First-principles data

unsupported (011) nanosheet comprising 8 cationic layers of orthorhombic Pca21-HfO₂, polar c axis, in-plane lattice parameters relaxed, as-cut surface areas, clean surfaces, faces labeled by the as-cut polarization by r2SCAN+rVV10 (remark: not checked against measurements; the film left that phase as it relaxed, and what it became depends on the search) -> mean cation Bader charge in cation layer 1 (counted from the polarization's positive face) 2.61 e, mean cation Bader charge in cation layer 2 (counted from the polarization's positive face) 2.62 e, mean cation Bader charge in cation layer 3 (counted from the polarization's positive face) 2.63 e, mean cation Bader charge in cation layer 4 (counted from the polarization's positive face) 2.64 e, mean cation Bader charge in cation layer 5 (counted from the polarization's positive face) 2.64 e, mean cation Bader charge in cation layer 6 (counted from the polarization's positive face) 2.63 e
unsupported 8-cation-layer Hf₀.₅Zr₀.₅O₂ (1̄11) slab cleaved from the monoclinic P21/c phase, alternating planes of hafnium and zirconium, uptake of 4 H₂O per 44 Å² cell on each face by r2SCAN+rVV10 (remark: not checked against measurements; some molecules are loosely bound and turn easily; sensitive to the arrangement of H) -> mean cation Bader charge in cation layer 1 (counted from the face with the higher vacuum level) 2.67 e, mean cation Bader charge in cation layer 2 (counted from the face with the higher vacuum level) 2.67 e, mean cation Bader charge in cation layer 3 (counted from the face with the higher vacuum level) 2.67 e, mean cation Bader charge in cation layer 4 (counted from the face with the higher vacuum level) 2.67 e, mean cation Bader charge in cation layer 5 (counted from the face with the higher vacuum level) 2.66 e, mean cation Bader charge in cation layer 6 (counted from the face with the higher vacuum level) 2.67 e
vacuum-separated ZrO₂ (001) slab containing 6 cation planes and constructed from the tetragonal structure (space group P42/nmc), indexed with a = 3.6 Å, b = 3.6 Å, c = 5.2 Å, 1 × (O → 2 Cl) per 26 Å² surface cell on each side by r2SCAN+rVV10 (remark: not checked against measurements; it may have no barrier to the lower form; only metastable) -> mean cation Bader charge in cation layer 1 (counted from the surface, mean of both faces) 2.56 e, mean cation Bader charge in cation layer 2 (counted from the surface, mean of both faces) 2.69 e, mean cation Bader charge in cation layer 3 (counted from the surface, mean of both faces) 2.69 e